DFT results

DFT-PBEsol gives inverse perovskite Ca$_3$PbO (remark: doubtful) a lowest zone-center optical phonon frequency (negative if imaginary) of 99.21 cm-1.
DFT-PBEsol predicts that NbCu (P4/mmm) has a lowest zone-center optical phonon frequency (negative if imaginary) of 180.0 cm-1.